When Sc₂GeS₄ (R3̄m) (same cell size and shape as Sc₂GeSe₄) is calculated with HLE17, the computed bandgap is 0.00 eV.
When YAlCO (R3̄m) is calculated with WC, the computed bandgap is 0.49 eV.
We ran DD-r2SCANH+SOC on Ca3Ga3Ge2SbO14 (P321) (on the lattice of Sr3Ga3Ge2SbO14) and found that its computed bandgap is 6.34 eV.
We ran GGA-PBEsol on GaSe₂ (P1) and found that its computed bandgap is 0.68 eV.